solid In(CH2tBu)2(acac) (CH2tBu has SMILES CC(C)(C)[CH2-]), 2 formula units per primitive cell of the P-1 molecular crystal by PBE0-D4//rev-vdW-DF2 (remark: the same calculation in rev-vdW-DF2 missed its lab check on differences between like compounds) -> vibrationless sublimation energy Δ_subE at 0 K 106.6 kJ/mol, ΔH_sub(298 K) 101.7 kJ/mol, DFT-D4 dispersion term in the electronic sublimation energy 117.6 kJ/mol
solid Ba(C13H22N)2 (C13H22N has SMILES Cc1c(C)c(CCN(C)C)[c-](C)c1C), 6 formula units per primitive cell of the R-3c molecular crystal by r²SCAN-D4//rev-vdW-DF2 (remark: the same calculation in rev-vdW-DF2 missed its lab check on differences between like compounds) -> vibrationless sublimation energy Δ_subE at 0 K 145.9 kJ/mol, ΔH_sub(298 K) estimated as ΔE_static − 2RT 140.9 kJ/mol, DFT-D4 dispersion term in the electronic sublimation energy 88.9 kJ/mol
solid In(C4H10NO)(Me)2 (C4H10NO has SMILES CNCCC[O-]), molecular crystal, space group P21, 2 formula units per primitive cell, hypothetical packing copied from the Ga analogue by PBE0-D4//rev-vdW-DF2 (remark: the same calculation in rev-vdW-DF2 missed its lab check on differences between like compounds; the real compound may be bridged, and far less volatile) -> vibrationless sublimation energy Δ_subE at 0 K 117.9 kJ/mol, ΔH_sub(298 K) 111.6 kJ/mol, DFT-D4 dispersion term in the electronic sublimation energy 76.9 kJ/mol
solid Hf(mmp)2(OtBu)2, molecular crystal, space group P212121, 4 formula units per primitive cell, an ordered model of a disordered crystal by PBE0-D4//rev-vdW-DF2 (remark: the same calculation in rev-vdW-DF2 missed its lab check on differences between like compounds) -> vibrationless sublimation energy Δ_subE at 0 K 105.1 kJ/mol, ΔH_sub(298 K) estimated as ΔE_static − 2RT 100.1 kJ/mol, DFT-D4 dispersion term in the electronic sublimation energy 121.1 kJ/mol
solid Rh(cod)(C5H6B) (C5H6B has SMILES B1C=CC=C[CH-]1), molecular crystal in P21/c with Z = 4 in the primitive cell, ordered approximant of a disordered structure by r²SCAN+rVV10//rev-vdW-DF2 (remark: the same calculation in rev-vdW-DF2 missed its lab check on differences between like compounds; the crystal's bond lengths may be wrong, to judge by measurements) -> vibrationless sublimation energy Δ_subE at 0 K 105.3 kJ/mol, ΔH_sub(298 K) estimated as ΔE_static − 2RT 100.4 kJ/mol
sublimation In2(C6H14NO)2(Me)4(s) → In2(C6H14NO)2(Me)4(g) (C6H14NO has SMILES CNCC(C)(C)C[O-]), molecular solid, P21/c, 2 f.u. per primitive cell, assumed isostructural with the aluminum analogue by rev-vdW-DF2 (remark: this method missed its lab check on differences between like compounds; this functional's sublimation energies depend on the pseudopotentials) -> vibrationless sublimation energy Δ_subE at 0 K 137.5 kJ/mol, ΔH_sub(298 K) estimated as ΔE_static − 2RT 132.5 kJ/mol, negative of the intermolecular lattice energy 145.5 kJ/mol, molecular relaxation energy (gas-phase minimum minus isolated molecule at its crystal geometry) -8.1 kJ/mol
solid Sr(C5Me5)2(C4H10O) (C4H10O has SMILES CCOCC), molecular crystal, space group P212121, 4 formula units per primitive cell, an ordered model of a disordered crystal by rev-vdW-DF2 (remark: this method missed its lab check on differences between like compounds; this functional's sublimation energies depend on the pseudopotentials) -> vibrationless sublimation energy Δ_subE at 0 K 147.9 kJ/mol, ΔH_sub(298 K) estimated as ΔE_static − 2RT 143.0 kJ/mol, negative of the intermolecular lattice energy 156.5 kJ/mol, molecular relaxation energy (gas-phase minimum minus isolated molecule at its crystal geometry) -8.6 kJ/mol
solid Cu4(hmds)2(C7H16N3)2 (C7H16N3 has SMILES CCN(CC)C(=[N-])N(C)C), molecular crystal, space group Pc, 2 formula units per primitive cell by PBE0-D4//rev-vdW-DF2 (remark: the same calculation in rev-vdW-DF2 missed its lab check on differences between like compounds) -> vibrationless sublimation energy Δ_subE at 0 K 164.8 kJ/mol, ΔH_sub(298 K) estimated as ΔE_static − 2RT 159.8 kJ/mol, DFT-D4 dispersion term in the electronic sublimation energy 202.1 kJ/mol